Calculated properties

CCSD(T) with measured sublimation enthalpies and rev-vdW-DF2's formation energy of the solid run on conversion of gaseous TiI4 + Si2Cl6 + 5 H2 into solid TiSi2 and gaseous 6 HCl + 4 HI finished: reaction enthalpy at 298 K = 6.36 eV
ωB97M-V with measured sublimation enthalpies run on reaction WBr5(g) + 5/2 HCHO(g) → W(s) + 5/2 CO(g) + 5 HBr(g) (remark: this method missed its lab check) finished: reaction enthalpy at 298 K = -0.14 eV
ωB97M-V with measured sublimation enthalpies run on reaction Ni(Me-amd)2(g) + 2/5 (CH3)3CNH2(g) → Ni(s) + 16/5 CH3NHCHCH2(g) + 3/5 N2(g), Me-amd: N,N'-dimethylacetamidinate (remark: this method missed its lab check) finished: reaction enthalpy at 298 K = 0.56 eV
ωB97M-V with measured sublimation enthalpies run on reaction Mo((CH3)3CN)2Cl2(g) + 3/2 CH3OH(g) → Mo(s) + 2 CH3C(CH3)NH(g) + 3/2 CO(g) + 2 CH4(g) + 2 HCl(g) (remark: this method missed its lab check) finished: reaction enthalpy at 298 K = 0.87 eV
ωB97M(2) with measured sublimation enthalpies and rev-vdW-DF2's formation energy of the solid run on reaction of MoBr4(g) with 6 SiH2I2(g) to give MoSi2(s), SiBr4(g), 3 SiI4(g) and 6 H2(g) (remark: the same calculation in ωB97M-V missed its lab check) finished: reaction enthalpy at 298 K = -4.58 eV
ωB97M-V with measured sublimation enthalpies run on reaction Co(EtCp)2(g) + 14 H2O2(g) → Co(s) + 14 CO2(g) + 23 H2(g) (remark: this method missed its lab check) finished: reaction enthalpy at 298 K = -38.45 eV
ωB97M-V with measured sublimation enthalpies and rev-vdW-DF2's formation energy of the solid run on reaction 5 TiCpCl3(g) + 31/2 Si2H6(g) → Ti5Si3(s) + 5 cyclo[CH(SiH3)CHCHCHCH](g) + 15/2 SiCl2(g) + 8 H2(g) + 31/2 SiH4(g) (remark: this method missed its lab check) finished: reaction enthalpy at 298 K = 8.84 eV
ωB97M-V with measured sublimation enthalpies and rev-vdW-DF2's formation energy of the solid run on the reaction 1/2 [ScI3]2(g) + 5/2 SiH3N(CH3)2(g) → ScSi(s) + 5/2 CH3NCH2(g) + 3/2 SiI2(g) + 5 H2(g) (remark: this method missed its lab check) finished: reaction enthalpy at 298 K = 6.52 eV
ωB97M-V with measured sublimation enthalpies run on reaction Ir(hfac)(CO)2(g) + 5/3 O3(g) → Ir(s) + 5/2 CF2O(g) + 2 CO2(g) + 5/2 CO(g) + HF(g), hfac: hexafluoroacetylacetonate (remark: this method missed its lab check) finished: reaction enthalpy at 298 K = -13.05 eV